Calculated properties

Within r2SCAN, U2Pt2Sn [P42/mnm, no. 136] is found to have a volume of 22.6 Å³ per atom.